First-principles data

formula & symmetry & system & functional & remark & result \\
\hline
borophosphosilicate glass with three B and two P to 14 Si (modelled as Si28B6P4O75) & - & reaction P-O + H2S → P-SH + H-O of one molecule with one P-O bond, at one 1.58 Å bond picked for a low transition state, with the attacked P bonded to 4 O, and the leaving O to 1 P and 1 Si at an angle of 131° to the bond & r2SCAN on r2SCAN+rVV10 geometries & not checked against measurements; the glass is a bond-switching model & energy of the pre-reaction complex relative to the gas-phase molecule and the bare glass -0.19 eV \\
clean Si(111) 2×2, adatom/rest-atom reconstructed & - & C atom (bonded to 2 C and O) of intact adsorbed acetylacetone (enol), at a coverage of 0.65/nm² & r2SCAN ΔSCF on r2SCAN+rVV10 geometries & not checked against measurements; the real surface's full reconstruction is left out; at best metastable, as a reacted form is lower & initial-state part of the C 1s shift (relative to C bonded to O and 2 C in gaseous Hacac, 1.31, 1.38 and 1.49 Å from its heavy neighbours) -0.03 eV \\
GaAl3P4 & P-43m & interstitial Ru, an ordered alloy & DD-RSH-CAM & a lower state may be missing; this method missed its lab check & upper limit of the stable charge-state range 2 e \\
(110) surface of germanium with every outermost atom terminated by a single hydrogen atom & - & etch step (*Ge)GeF3 → *GeF + GeF2(g) (GeF2 leaving; once the site has reacted with 2 HF), supercell cross-section 1.36 nm² & r2SCAN+rVV10 & its k-points omit Γ, so the gap may be too wide; may include the relief of strain in an etched pit & vacuum-aligned highest occupied level of the product slab, free of gaseous products -5.08 eV; lowest unoccupied energy level of the slab relative to vacuum after the reaction step and removal of any gaseous product -2.94 eV \\
amorphous gallium zinc oxide with an atomic Ga:Zn ratio of 2:1 & - & Ga atom (neighbours O at 1.86, 1.86 and 1.92 Å; nearest metal Zn at 2.69 Å; 3.05 Å from the defect) with the most spin in its sphere at an O vacancy holding one H (charge 0; as H on metal; the missing O was bonded to 3 Ga; nearest metals Ga at 2.2 Å, Ga at 2.3 Å, Ga at 2.4 Å, Ga at 2.7 Å and Zn at 3.0 Å) & LAK on r2SCAN geometries & a learned potential made the glass; this form is never the stable one in HSE06 & atomic s spin population ρs in the PAW sphere 0.155 electrons; p-orbital spin population in the atom's PAW sphere 0.116 electrons; spin-up minus spin-down d occupation in the atom's PAW sphere 0.000 electrons \\
Si-Si back-bond oxidation of edge Si(OH)2-Si on an H-saturated Si10 cluster mimicking a (100) silicon face, by H2O2 and NH3 in water & - & multi-step oxidation pathway, 3 extra explicit waters, 1 mol L⁻¹ pre-associated etchant & LC-ωPBE-D3(BJ)/SMD//B3LYP-D4 & this method missed its lab check & Gibbs free energy of the reactant complex relative to the separated reactants at 25 °C 11.0 kJ mol⁻¹; Gibbs free energy change at 25 °C from the separated reactants to transition state 1 (Si-O bond-forming step) 50.5 kJ mol⁻¹; Gibbs free energy change for forming the intermediate adduct from the separated reactants at 25 °C 31.9 kJ mol⁻¹; Gibbs energy at 25 °C of the second activated complex (formation of Si–O, scission of Si–Si and O–O, transfer of hydrogen) taking the separated reactants as zero 65.8 kJ mol⁻¹; ΔG of the product complex vs. separated reactants (25 °C) -496.1 kJ mol⁻¹ \\
an O vacancy in amorphous In-Ga-Zn oxide (In:Ga:Zn = 1:1:2) & - & 162-atom sample no. 2 & HISS + transition-state theory with r2SCAN prefactors & a learned potential made the glass; not checked against measurements & Arrhenius pre-exponential of the diffusivity as log10(D0 in cm²/s), q = +2, T = 100–400 °C -1.7 \\
initially clean Al(110) surface with Br at a coverage of 2.2 × 10¹⁴ cm⁻² & - & recoil ejection of AlBr from the surface, outward momentum normal to the surface imparted to the entire AlBr moiety, attached via 7 Al–Al bonds with its Al lying 2.31 Å beneath the topmost atom, 0.90 nm² simulation cell, 0 K & RPBE on r2SCAN geometries & the same calculation in r2SCAN missed its lab check on differences between elements' cohesive energies & rigid separation energy of neutral AlBr from the surface (no atoms relaxed) 1.80 eV \\
clean Ir(111) & - & surface Ir atom (bonded to 9 Ir, and to F of the adsorbate; level with the adsorbate-free surface's top heavy atom; Ir-Ir 2.69 to 2.75 Å, Ir-adsorbate F 1.94 Å) beside the adsorbed product of the step WF6 → WF5* + F*, at a coverage of 0.98/nm² & RPBE ΔSCF on r2SCAN+rVV10 geometries & its lab check passed, but had no case like this; the product may have lower forms & EB(Ir 4f7/2) (EF = 0, calibrated to one experimental line) 60.95 eV; iridium 4f7/2 core-electron binding energy shift (ΔCEBE) from the same level in the substrate 0.14 eV \\
rutile TiO2 & - & Au_{Ti}, total magnetization 1 μB (charge 0) and 0 μB (charge -1), defect in a metastable atomic configuration at charges 0 and -1 & HISS & one charge is never the lowest (negative U); depends on the cell's size; a lower state was found; such values missed their lab check & reorganization energy in charge state 0, from the optimized geometry of charge state -1 1.01 eV; Huang-Rhys parameter for charge state 0, from the relaxed geometry of charge state -1 16; effective vibrational energy ħΩ of the charge 0 state along the 0/-1 configuration coordinate 58 meV; reorganization energy in charge state -1, from the optimized geometry of charge state 0 0.99 eV; Huang-Rhys parameter for charge state -1, from the relaxed geometry of charge state 0 15; effective vibrational energy ħΩ of the charge -1 state along the 0/-1 configuration coordinate 58 meV \\
B1 ZrN & - & diffusion of Zr-site Pt via Zr vacancies, path: the lowest for long-range travel & r2SCAN meta-GGA & not checked against measurements & E_mig 3.27 eV; activation volume for migration (positive when the barrier increases with pressure) 3.7 Å^3; rate of change of the diffusion barrier with equibiaxial tensile strain in the (001) plane, lowest value over orientations -136 meV/%; biaxial strain sensitivity of the activation energy for migration, (001) plane, tension positive, signed maximum over orientations -66 meV/%; min. dE_m/dε over orientations (uniaxial stress ∥ [100], tensile ε > 0) -62 meV/%; upper limit over orientations of the slope of hopping barrier versus tensile strain, uniaxial loading along [100] -5 meV/% \\
AlN & - & Ru_{i}, defects of charge +2 at 1×10²⁰ cm⁻³, 300 K, single-mode relaxation time approximation, no scattering by free electrons or holes & HSE06 (partly with r2SCAN force constants) + T-matrix and Boltzmann transport & the same calculation in r2SCAN missed its lab check on dopants that give free carriers; the defect's scattering is probably a little low & cut-off frequency below which phonon modes account for 50% of the lattice heat conduction 3.1 THz; phonon mean free path (MFP) at which cumulative κ reaches 50% of the total 360 nm \\
amorphous In-Ga oxide (In:Ga = 2:1) & - & O atom (bonded to 3 In and 1 Ga at 1.88 to 2.33 Å), defect-free, quenched sample 5 & r2SCAN with semicore states & such values missed their lab check; a learned potential made the glass & ¹⁷O C_Q 2.18 MHz \\
2×1-reconstructed Si0.5Ge0.5(100) with one H on each dimer atom, modified by adding O at 6.5 per nm² & - & recoil ejection of O from the surface, surface-normal outward recoil, Er = 11.4 eV, O with 1 O-Ge / 1 O-Si bonds to the surface, 1.23 Å below the topmost atom, lateral cell 1.22 nm², 0 K, one trajectory & r2SCAN molecular dynamics & - & oxygen height increase Δh at 66.72 fs 3.53 Å; oxygen height increase Δh at 98.32 fs 4.02 Å \\
B1 PbS & - & Si_{Pb} & r2SCAN+rVV10 with HSE06 band edges & this method missed its lab check & upper limit of the stable charge-state range 2 e; lowest thermodynamically stable charge state 0.00 e \\
SiHI2(ads) → SiHI(ads) + I(ads) on C54-TiSi2(131) (Si/Ti termination, a < b < c) & - & - & optB88-vdW//rev-vdW-DF2 & the same calculation in rev-vdW-DF2 missed its lab check & transition-state energy relative to the adsorbed reactant 0.03 eV \\
outward hopping of N atoms at the stepped (321) facet of Mo & - & θ_N = 5.4 nm⁻² (3 atoms/cell), least-bound atom, IS: lowest minimum at depth 2.15–4.3 Å, FS: lowest subsurface minimum at depth ≤ 2.15 Å, rest of the adlayer still adsorbed & rev-vdW-DF2 + harmonic transition-state theory & not checked against measurements; a whole plane shifted sideways, so it may depend on the slab's size & base-10 logarithm of the rate constant in s⁻¹ at 200 °C 1.1; base-10 logarithm of the rate constant in s⁻¹ at 300 °C 3.1; base-10 logarithm of the rate constant in s⁻¹ at 400 °C 4.6 \\
amorphous In-Zn oxide (In:Zn = 1:3) & - & O atom (bonded to 1 In and 2 Zn; 2.76 Å from the defect) at interstitial H (charge +1; as a hydroxyl; nearest metals Zn at 2.3 Å, Zn at 2.5 Å, In at 2.8 Å, In at 2.8 Å and In at 3.0 Å) & HSE06 on r2SCAN geometries & such values missed their lab check; a learned potential made the glass; includes a lasting rearrangement of the glass & ¹⁷O C_Q 4.52 MHz \\
zircon-type HfSiO4 & - & Vac_{Si}, charge +2, spin 2, about Cs symmetry, nucleus: O with 1 Si at 1.86 Å and 2 Hf at 2.28 to 2.30 Å, 4.56 Å from the atom with the most spin, mean of 2 alike & PBEsol on HSE06 geometries & a lower, rearranged state exists; the state is in doubt & ¹⁷O hyperfine coupling (Axx + Ayy + Azz)/3 -5.82 MHz; axial component of the ¹⁷O hyperfine tensor, (A∥ − A_iso)/2 -22.1 MHz; ¹⁷O nuclear quadrupole coupling e²Qq/h -7.51 MHz; Voronoi atomic spin population ρ 0.633 electrons \\
Al7BN8 & #8 & Au_{Al}, ordered alloy, Wyckoff position 4b, coordinated by 4 N at an average distance of 1.90 Å & DD-RSH-CAM & spin-orbit coupling matters here, and is left out; less sure for a partly filled d or f shell & (+/2+) level relative to the valence band maximum 0.56 eV; (+/2+) level's depth below the conduction band minimum 5.33 eV; (0/+) level relative to the valence band maximum 1.94 eV; (0/+) level's depth below the conduction band minimum 3.96 eV; (2−/0) level relative to the valence band maximum 2.91 eV; (2−/0) level's depth below the conduction band minimum 2.98 eV \\
hydroxylated (101) face of α-cristobalite SiO2 with 4.9 OH nm⁻² present as single silanols & - & band of the rock of CH3 bonded to C (the 3rd highest in wavenumber of 5 such; one mode per cell) at the reacting site after the step O-HfCl3* + tBuOH → O-HfCl2(OtBu)* + HCl (earlier: HfCl4 binds at O-H and loses Cl as HCl), supercell cross-section 1.6 nm² & r2SCAN+rVV10 & such values missed their lab check in r2SCAN+rVV10; the product may have lower forms & harmonic vibrational wavenumber ν̃ 957 1/cm; ω_harm (D in place of H) 726 1/cm \\
homogeneous gas-phase protolytic reaction between NbF5 and CH3CH2OH producing Nb(CH3CH2O)F4 and HF & - & - & transition-state theory with Eckart tunneling on PW6B95-D3(BJ)//ωB97X-D3(BJ) & the same calculation in ωB97M-V missed its lab check on rates; overstated, as the saddle lies below the reactants & log10(k∞/cm³ molecule⁻¹ s⁻¹) at 100 °C -14.5; log10(k∞/cm³ molecule⁻¹ s⁻¹) at 200 °C -14.5; log10(k∞/cm³ molecule⁻¹ s⁻¹) at 300 °C -14.5; log10(k∞/cm³ molecule⁻¹ s⁻¹) at 400 °C -14.5 \\
substitutionally Ge-doped Zn2SnO4 (P4122) (12.5% of Zn sites, 3.1×10²¹ cm⁻³) & - & dopants: neutral and periodic, site neighbors: 4 O, lattice: undoped r2SCAN, site symmetry: 2, SOC: off & r2SCAN meta-GGA & not checked against measurements; another form is close in energy, and other methods may prefer it; the conduction band edge is ill-defined & conduction band edge shift ΔEc on doping (lowest split level) -1.226 eV; CB-edge spectral weight in the lowest split level 59 %; E(2nd-lowest split CBM level, doped) − E_CBM(undoped) 1.072 eV; spectral weight of the second-lowest sublevel of the split CBM 37 % \\
4H-SiC & - & nearest-neighbor O_{C}–O_{C} pair, 4H host, C1-symmetric defect of net charge -1 & PBEsol at r2SCAN's lattice & - & length of the shortest O–Si bond at the defect center 1.686 Å; mean O–Si distance over 2 neighbors of the defect O with the longer nearest-Si distance 1.783 Å \\
amorphous indium gallium oxide with an atomic In:Ga ratio of 3:1 & - & O atom (bonded to 2 In and 1 Ga; 2.80 Å from the defect) at interstitial H (charge -1; as H on metal; nearest metals Ga at 1.7 Å, In at 2.3 Å, Ga at 2.9 Å, Ga at 3.2 Å and In at 3.3 Å) & HSE06 on r2SCAN geometries & such values missed their lab check; a learned potential made the glass; usually not the lowest form at this charge & ¹⁷O C_Q 5.91 MHz \\
HfZrO4 & #7 & nearest-neighbor N_{O}–N_{O} pair, polar orthorhombic phase, Hf and Zr in alternate (001) planes, charge -1, spin 1/2, on the O site with 2 Hf and 1 Zr at a mean 2.11 Å and the O site with 2 Hf and 2 Zr at a mean 2.19 Å, about C1 symmetry, nucleus: Hf with 6 O at 2.04 to 2.25 Å and 1 N at 2.17 Å, 2.17 Å from the atom with the most spin & r2SCAN on HSE06 geometries & this charge is never the stable one; the isotropic part lacks core polarization & ¹⁷⁷Hf isotropic hyperfine parameter a_iso -20.8 MHz; ¹⁷⁷Hf dipolar HFC A_dip (A∥ = A_iso + 2A_dip) -0.68 MHz \\
rutile GeO2 & #136 & Tc_{Ge}, charge +2, spin 1/2, about D2h symmetry, nucleus: O with 3 Ge at 1.89 to 1.90 Å, 3.44 Å from the atom with the most spin, mean of 4 alike & r2SCAN on HSE06 geometries & - & ¹⁷O nuclear quadrupole coupling e²Qq/h 8.07 MHz; Voronoi atomic spin population ρ 0.010 electrons \\
the reaction NbI5* → NbI4* + I* on Si-terminated NbSi2(10-12) precovered with 5.2 I per nm² & - & 1.53 nm² cell & harmonic transition-state theory on r2SCAN+rVV10//rev-vdW-DF2 & the same calculation in rev-vdW-DF2 missed its lab check on clean surfaces' barriers; it may split as it lands; only an estimate, as no saddle converged; may be too fast, as any rise to the separated fragments isn't counted & log10 of the forward rate constant in s⁻¹ at 200 °C 12.2; log10 of the forward rate constant in s⁻¹ at 300 °C 12.2; log10 of the forward rate constant in s⁻¹ at 400 °C 12.3 \\
hydroxylated α-Al2O3(0001) with a bridging OH density of 15.3 nm⁻² & - & band of the O-H stretch of hydrogen-bonded OH bonded to two Al (2 modes per cell) at the reacting site before the step O-H* + (O)2HfCl2* → (O)3HfCl* + HCl (earlier: HfCl4 binds at O-H and loses Cl as HCl, then the grafted group loses Cl as HCl to another O-H), supercell cross-section 1.4 nm² & r2SCAN+rVV10 & such values missed their lab check in r2SCAN+rVV10; rough for a hydrogen-bonded group & anharmonic vibrational frequency in the Morse approximation 3391 1/cm \\
reaction AlH3(N(CH3)3)* → AlH3* + N(CH3)3* on Al/Rh-terminated RhAl(110) precovered with 5.9 Cl per nm² & - & cell cross-section 1.01 nm^2 & optB88-vdW//rev-vdW-DF2 & the same calculation in rev-vdW-DF2 missed its lab check on clean surfaces' barriers; the layer rearranges into a higher form than its reference, and a lower one may exist; the barrier may be too high, as the path starts above the reactants' lowest state; only an estimate, as no saddle converged & transition-state energy relative to the adsorbed reactant 1.16 eV \\
unsupported (-111) nanosheet comprising 6 cationic layers of m-ZrO2 (P21/c) & - & unpassivated, 1 Y on Zr sites plus 1 interstitial H per 44 Å² surface cell, dopants in the subsurface cation layer & one-shot HSE06 on r2SCAN+rVV10 orbitals and geometries & not checked against measurements & E_sol relative to bixbyite Y2O3 and H2O (taken up) and monoclinic ZrO2 (given off) 0.236 eV per Y \\
uncoated TiN(100) substrate & - & ordered monolayer of the thiol C7H8S (R-SH → RS* + ½ H2, R = benzyl), molecules packed at 3.2 per nm², 2 to a cell & optB88-vdW on rev-vdW-DF2 geometries & not checked against measurements & monolayer formation energy per molecule from the uncoated substrate and the vapor (negative values favorable) -1.79 eV \\